First-principles data

LaOI (space group P4/nmm); r²SCAN, of the electrons alone, at long wavelengths; birefringence: 0.142; index of refraction: 2.104
Li₂SiF₆ (space group Immm, no. 71); hybrid DFT (HSE06); calculated Eg (direct): 9.84 eV
PdAgCd₂ (space group Fm-3m, no. 225); DFT-PBEsol; enthalpy of formation: -0.25 eV/atom
BaRhH₂ (space group Cmcm, no. 63); r²SCAN+rVV10; maximum plasma frequency over all directions: 4.81 eV; ħω_p,max − ħω_p,min: 4.04 eV